Simulation summary

Q: What does GGA-PBE give for Na2OSb2Ti2 (I4/mmm) (+2.4% (001) biaxial strain, out-of-plane dimension fixed)?
A: The DOS near EF (about ±0.2 eV) is 0.515 states/eV per atom, the spin polarisation of the electronic states near the Fermi level is -13.15 %, the maximum spin magnetic moment on a single atom is 0.251 μ_B, the strain energy is 11.68 meV atom⁻¹ and the average in-plane stress (tensile positive) is 3.544 GPa.

As measured, B6La (Pm-3m) has a Young's modulus of 478.56 GPa (293 K), a C11 of 453 GPa, a C12 of 18.2 GPa (single crystal, 300 K, sound velocity) and a C44 of 84 GPa (single crystal, 200 K, ultrasonic).
Q: What does GGA-PBEsol give for B6La (Pm-3m)?
A: The DOS near EF (about ±0.2 eV) is 0.129 states/eV per atom, the Hill shear modulus is 134.4 GPa, the VRH-averaged elastic modulus E is 323.2 GPa, the C11 is 489.5 GPa, the C12 is 26.91 GPa and the C44 is 91.91 GPa.

Task: estimate the GGA-PBEsol result for In3NiPd (P3m1) (+1.5% [0001] uniaxial strain).
Answer: DOS near EF (about ±0.2 eV) 0.303 states/eV per atom and uniaxial stress (+ tensile, − compressive) 2.536 GPa

Q: What does LDA give for C4CrTi2V (C2/m) (+1.6% (100) biaxial strain, out-of-plane dimension fixed)?
A: The DOS near EF (about ±0.2 eV) is 0.511 states/eV per atom.

Task: estimate the PBE+D3(BJ) result for ordered SnS0.5Se1.5 (P3m1).
Answer: DOS near EF (about ±0.2 eV) 0.404 states/eV per atom

Task: estimate the GGA-PBE result for AgCo2Ta (P4/mmm) (fixed TaRuCo2 cell) (remark: doubtful).
Answer: DOS near EF (about ±0.2 eV) 0.311 states/eV per atom

Task: estimate the GGA-PBEsol result for rock salt CHf (Fm-3m) (pressure: 20 GPa).
Answer: DOS near EF (about ±0.2 eV) 0.141 states/eV per atom, direction-averaged ωp 3.552 eV and direction-averaged resistivity scaling figure of merit (ρ0λ) 27.68 10⁻¹⁶ Ω m²

Q: What does LDA give for Ga2NP (P-6m2) (fixed Al2NP cell) (remark: doubtful)?
A: The DOS near EF (about ±0.2 eV) is 0.086 states/eV per atom.

Q: What does LDA give for rock salt InN (remark: doubtful)?
A: The DOS near EF (about ±0.2 eV) is 0.041 states/eV per atom.

Q: What does GGA-PBEsol give for N3Nb2V (Immm)?
A: The DOS near EF (about ±0.2 eV) is 0.595 states/eV per atom, the spin polarisation of the electronic states near the Fermi level is 18.30 % and the maximum spin magnetic moment on a single atom is 0.898 μ_B.

Task: estimate the GGA-PBE result for a nanosheet of CuO2Sn (uniaxial ΔL/L0 = -1.2% along the in-plane direction orthogonal to a shortest lattice vector) (remark: doubtful).
Answer: DOS near EF (about ±0.2 eV) 0.257 states/eV per atom and strain energy 1.055 meV atom⁻¹

Q: What does MS2 give for L10 PtZn (pressure: 6 GPa)?
A: The DOS near EF (about ±0.2 eV) is 0.216 states/eV per atom and the mean Fermi velocity ⟨vF⟩ is 11.68 10⁵ m/s.